Simulation summary

orthorhombic TiCuTl2CsTe4 (P2_12_12_1) by GGA-PBEsol -> formation enthalpy -0.5 eV per atom
Sr3GeN2 (P4/mbm), (201) surface by r²SCAN -> surface formation energy 0.7 J/m^2
trigonal Tl2O (P-3m1) by HSE06 with spin-orbit coupling -> theoretical VBM–CBM gap 0.9 eV
orthorhombic CrMgKO4F (Pna2_1), temperature: 300 by r²SCAN -> four-phonon (4ph) share of scattering among the phonons responsible for heat transport at 300 K from the Peierls–Boltzmann equation in r2SCAN 18.8 %, r2SCAN BTE mean free path Λ_50 at 50% thermal conductivity accumulation at 300 K 10.3 nm
tetragonal TiZnLi2O4 (I-42m), temperature: 300 by r2SCAN+U -> phonon thermal conductivity κ_ph in the direction where it is highest, from the Boltzmann equation with r2SCAN+U at 300 K 22.24 W m-1 K-1, average lattice thermal conductivity of the isotopically pure crystal at 300 K (BTE, r2SCAN+U) 20.28 W m-1 K-1, four-phonon contribution to the total scattering rate of heat-carrying phonons at 300 K (BTE, r2SCAN+U) 6.2 %, MFP above which phonons contribute half of κ_L at 300 K from the Boltzmann transport equation with r²SCAN+U 57.9 nm, κ_L along a at 300 K (BTE, r2SCAN+U) 22.24 W m-1 K-1, b-axis lattice thermal conductivity κ_l at T = 300 K from Boltzmann transport theory at the r²SCAN+U level 22.24 W m-1 K-1
orthorhombic CuMgVO5H (P2_12_12_1) by r²SCAN -> net magnetic moment μ 0.1 μ_B/atom
triclinic Lu4Li3KSi4O16 (P1) by r2SCANh -> theoretical VBM–CBM gap 5.9 eV
tetragonal In2ZnSiAs4 (I-42m) by HSE -> theoretical VBM–CBM gap 1.1 eV
tetragonal PdGe2O6 (P4_2/mnm), temperature: 300 by Boltzmann equation in the hybrid HSE06 -> directionally averaged HSE06 κ_L at 300 K 42.2 W m-1 K-1, smallest principal value of the HSE06 BTE lattice thermal conductivity tensor at 300 K 36.00 W m-1 K-1, ratio of largest to smallest principal lattice thermal conductivity at 300 K from the phonon Boltzmann equation at the HSE06 level 1.52, HSE06 mean relative line width of the phonon modes at 300 K from the Peierls-Boltzmann equation 0.67 %, proportion of lattice thermal conductivity due to interband phonon tunnelling at 300 K (Boltzmann transport, HSE06) 1.26 %
rhombohedral ZrSc7O4 (R3m) by r²SCAN -> net magnetic moment μ 0.0 μ_B/atom
trigonal Ru3Ti2Sc (11-21) (P-3m1) by r²SCAN -> surface formation energy 2.7 J/m^2
LaBiO3 (R-3), carriers: electrons by PBEsol, with the gap widened to HSE06's -> electronic part of the relative permittivity after widening the bandgap to that of HSE06 4.4, total (electronic + ionic) dielectric constant with the gap shifted to that of HSE06 22.2